Simulation summary

When substitutional antimony on the bismuth site in bismuth orthoborate (BiBO$_{3}$) [P2$_{1}$/c, no. 14] (1 out of 8) is calculated with r2SCAN+D3(BJ)-ATM, the ΔE$_{sub}$ is 0.2 eV.
We ran HSEsol on a (010)-oriented surface of Bi$_{3}$InS$_{6}$ [P2$_{1}$/m, no. 11] (film thickness 6.0 Å) and found that its electron affinity (EA) is 4.2 eV.
We ran HISS on a (100) film of Na3H2I (about 9 Å thick (on the ordered crystal's own axes)) and found that its calculated band gap E$_{g}$ is 4.8 eV.
We ran DFT-LDA on a (010)-oriented surface of PSc$_{3}$Te [P2$_{1}$/m, no. 11] (film thickness 5.8 Å) and found that its electronic density of states near the Fermi level (within about 0.2 eV) is 1.187 states/eV per atom.
We ran HSE12s on a two-dimensional crystal of Se$_{10}$Sn$_{3}$V$_{2}$ [C2/m, no. 12] (2 monolayers) (remark: doubtful: this k-mesh is coarse for a metal) and found that its workfunction is 6.3 eV.
When a neutral La-on-Ca antisite (site 1 of 2) in Ca3Mg4La [P4/mmm] (32-atom cell) is calculated with mBEEF, the electronic density of states near the Fermi level (within about 0.4 eV) is 0.868 states/eV per atom.
We ran HISS on a (001)-oriented surface of Mg$_{2}$PdSn$_{2}$ [I4$_{1}$/amd, no. 141] (film thickness 19.6 Å) (remark: doubtful: it includes the strain energy of another functional's geometry) and found that its surface energy σ is 0.9 J/m2.
We ran GGA-PBEsol on a neutral Ni-on-Ti antisite in Ti2MoNi9 [P4/mmm] (48-atom cell, from the pure elements) and found that its formation energy E$_{f}$ is 0.7 eV.